DFT (r2SCAN) predicts that EuGe2 (Cmmm) has a volume of 23.6 Å^3/atom. DFT (r2SCAN) predicts that Sc2Ga (P63/mmc) has a shortest Sc–Ga distance of 2.77 angstrom and a dNN(Sc–Sc) of 3.06 angstrom. DFT (r2SCAN) predicts that tetragonal SrMg2In (P4/nmm, #129) has an average net Bader charge per Sr atom of 1.29 e, an average net Bader charge per Mg atom of 0.68 e and an average net Bader charge per In atom of -2.65 e. r²SCAN+rVV10 predicts that triclinic C11H7NO2 (P-1, #2) has a heat of formation of -0.03 eV atom⁻¹. DFT (r2SCAN) predicts that orthorhombic Pd2SnGe (Pmc21, #26) has a shortest Pd–Ge distance of 2.48 angstrom and a shortest Pd–Sn distance of 2.65 angstrom. DFT (r2SCAN) gives tetragonal Mn2PtGe (P4/mmm, #123) a Mn-3d N(EF) per eV per Mn atom of 0.38, a Pt-5d N(EF) per eV per Pt atom of 0.28, a Ge-4s N(EF) per eV per Ge atom of 0.054 and a Ge-4p N(EF) per eV per Ge atom of 0.33. DFT (r2SCAN) predicts that monoclinic Fe2Co3 (C2/m, #12) has a volume of 11.3 Å^3/atom. DFT (r2SCAN) gives monoclinic Na3USn2S6 (C2/m, #12) a sulfur 3p occupation number per atom of 4.7 and a VBM-referenced center of mass of the occupied S 3p partial DOS of -2.64 eV. DFT (r2SCAN) gives orthorhombic Nb4Au (Fmmm, #69) a compression modulus of 177 GPa. DFT (r2SCAN) predicts that rhombohedral Pb4LaSb3O13 (R3m, #160) has an unsigned quadrupole coupling constant (QCC) of Sb of 152 MHz and a frequency of the uppermost Sb NQR line of 45.5 MHz. r²SCAN+U predicts that monoclinic La4Mn5Si4O22 (C2/m, #12) has an elastic constant C11 of 174 GPa, an elastic constant C12 of 103 GPa, an elastic constant C13 of 105 GPa, an elastic constant C22 of 267 GPa, an elastic constant C23 of 88.4 GPa and an elastic constant C33 of 263 GPa. r²SCAN+rVV10 gives beta-TeO2 (Pbca) a Te-site Vzz of -49.4 ×10²¹ V/m² and an EFG asymmetry parameter η at the Te site of 0.26. DFT (r2SCAN) predicts that tetragonal IrPd3Pt4 (I4/mmm, #139) has an absorptive part of the interband relative permittivity at 0.5 eV of 214, an absorptive part of the interband relative permittivity at 0.75 eV of 111, an absorptive part of the interband relative permittivity at 1 eV of 59, an absorptive part of the interband relative permittivity at 1.25 eV of 40, an absorptive part of the interband relative permittivity at 1.5 eV of 31 and an absorptive part of the interband relative permittivity at 2 eV of 22. DFT (r2SCAN) predicts that trigonal LaYAu2Ge2 (P3m1, #156) has a La-site Vzz of -0.47 ×10²¹ V/m², an EFG asymmetry parameter η at the La site of 0.00, an unsigned quadrupole coupling constant (QCC) of La of 2.37 MHz, a frequency of the uppermost La NQR line of 0.507 MHz, an Y-site Vzz of 0.48 ×10²¹ V/m² and an EFG asymmetry parameter η at the Y site of 0.00. r²SCAN+rVV10 predicts that rhombohedral Rb4NaTl3I8 (R-3m, #166) has a heat of formation of -1.29 eV atom⁻¹. DFT (r2SCAN) predicts that orthorhombic Nb2Ni2Al (Cmmm, #65) has an average net Bader charge per Nb atom of 0.74 e, an average net Bader charge per Ni atom of -1.02 e and an average net Bader charge per Al atom of 0.56 e. DFT (r2SCAN) gives tetragonal HfPd6Ga (P4/mmm, #123) an absorptive part of the interband relative permittivity at 0.5 eV of 21, an absorptive part of the interband relative permittivity at 0.75 eV of 22, an absorptive part of the interband relative permittivity at 1 eV of 23, an absorptive part of the interband relative permittivity at 1.25 eV of 28, an absorptive part of the interband relative permittivity at 1.5 eV of 28 and an absorptive part of the interband relative permittivity at 2 eV of 30. DFT (r2SCAN) predicts that triclinic KH2C10O8S4 (P-1, #2) has an elastic constant C44 of 12.9 GPa, an elastic constant C55 of 16.6 GPa, an elastic constant C66 of 9.7 GPa, an elastic constant C14 of -4.0 GPa, an elastic constant C15 of -6.4 GPa and an elastic constant C16 of 5.6 GPa. hybrid DFT (HSE06) predicts that hexagonal Nb3SbTe3 (P63/m, #176) has a computed fundamental gap including spin–orbit effects of 0.00 eV. DFT (r2SCAN) predicts that orthorhombic TaNb2Mo2 (Cmcm, #63) has an absorptive part of the interband relative permittivity at 3 eV of 20 and an absorptive part of the interband relative permittivity at 5 eV of 21. r²SCAN+rVV10 gives monoclinic Pb(NH3)2Cl2 (C2/m, #12) a heat of formation of -0.68 eV atom⁻¹. As measured, Pb(NH3)2Cl2 (phase not stated) has a formation enthalpy of -544.8 kJ/mol. r²SCAN+rVV10 gives InGa7Sb8 (F-43m) an antimony 5s occupation number per atom of 1.4, a VBM-referenced center of mass of the occupied Sb 5s partial DOS of -9.67 eV, an antimony 5p occupation number per atom of 3.4 and a VBM-referenced center of mass of the occupied Sb 5p partial DOS of -3.00 eV. r²SCAN+rVV10 gives Cs3H2I3 (P-1) an effective mass of electrons at an angle of 26° to [1−11] of 0.36 m_0, an effective mass of electrons at an angle of 30° to [11−1] of 0.53 m_0 and an effective mass of electrons at an angle of 20° to [111] of 0.57 m_0. r²SCAN+rVV10 shifted to the HSE06 gap predicts that orthorhombic Na3GaAs2 (Ibam, #72) has a computed onset–gap separation (E_onset − E_gap) of 0.08 eV, a threshold energy for direct absorption of 10 per micrometer of 2.00 eV, a direct-transition absorption coefficient α(589 nm) of 17 per μm and a limiting efficiency of a 0.5-micrometre-thick solar cell based on the direct absorption spectrum of 29.4 %. DFT (r2SCAN) predicts that tetragonal NiRh4CuIn2 (P4/mmm, #123) has a mean Bader basin volume V_Bader of Ni of 11.3 Å^3, a mean Bader basin volume V_Bader of Rh of 16.6 Å^3, a mean Bader basin volume V_Bader of Cu of 11.4 Å^3 and a mean Bader basin volume V_Bader of In of 13.8 Å^3. DFT (r2SCAN) predicts that orthorhombic Ti3GaC (Cmmm, #65) has a compression modulus of 148 GPa. DFT (r2SCAN) gives tetragonal ScMgZr2N (P4/mmm, #123) a Sc-site Vzz of -5.64 ×10²¹ V/m², an EFG asymmetry parameter η at the Sc site of 0.00, an unsigned quadrupole coupling constant (QCC) of Sc of 30.0 MHz, a frequency of the uppermost Sc NQR line of 6.43 MHz, a Mg-site Vzz of -0.12 ×10²¹ V/m² and an EFG asymmetry parameter η at the Mg site of 0.00. DFT (r2SCAN) gives Co3RhIr4 (Pmma) an average net Bader charge per Co atom of 0.51 e, an average net Bader charge per Rh atom of -0.02 e and an average net Bader charge per Ir atom of -0.38 e. DFT (r2SCAN) gives monoclinic ErMoO4Cl (C2/m, #12) an electron effective mass in a direction tilted 24 degrees from the a axis of 1.2 m_0, a b-axis electron effective mass of 1.5 m_0 and a conduction-band effective mass at 24° from the normal to the (001) plane of 2.1 m_0. DFT (r2SCAN) gives orthorhombic BaAg3In3 (Pmmn, #59) a heat of formation of -0.31 eV atom⁻¹. r²SCAN+rVV10 predicts that monoclinic C11H14Cl3NO6 (P21, #4) has a shortest H–O distance of 0.98 angstrom, a shortest C–H distance of 1.09 angstrom, a shortest C–O distance of 1.21 angstrom, a shortest C–N distance of 1.27 angstrom, a dNN(C–C) of 1.51 angstrom and a shortest C–Cl distance of 1.76 angstrom. DFT (r2SCAN) predicts that tetragonal LaAu6Al (P4/mmm, #123) has a shortest Au–Al distance of 2.59 angstrom, a dNN(Au–Au) of 2.67 angstrom and a shortest La–Au distance of 3.21 angstrom.